a free-standing (010) film of 8 cation layers cut from polar orthorhombic (Pca21) Hf0.5Zr0.5O2, polar axis c, Hf and Zr in alternate planes, with 2 H2O taken up on each face per 27 Å² cell by r2SCAN+rVV10 (remark: not checked against measurements) → surface stress along the 5.06 Å cell edge (tensile positive) -0.86 N/m, surface stress in the in-plane direction orthogonal to the 5.06 Å edge of the surface cell (positive values tensile) -1.31 N/m, magnitude of the shear component of the surface stress along the 5.06 Å axis 0.19 N/m